{"compound": "HfZrO4 (HZO)", "space_group": "P21, no. 4", "system": "Ga at the Zr position, alloy with ordered site occupancies", "method": "r2SCAN", "remark": "this charge state isn't settled", "Q_Bader(Ga), q = -3 [e]": 0.87}
{"compound": "CC(O)CHC(CF2)O(a) → CHC(CF2)O(a) + CCO(a) on the copper (111) surface", "method": "harmonic transition-state theory on RPBE//rev-vdW-DF2", "remark": "a lower path, on which other bonds change too, may exist", "log10 k_fwd (s⁻¹) at 200 °C": 4.9, "log10 k_fwd (s⁻¹) at 300 °C": 6.4, "log10 k_fwd (s⁻¹) at 400 °C": 7.5, "log10 of the reverse reaction rate per site in s⁻¹ at unit coverages and 300 °C": 0.0}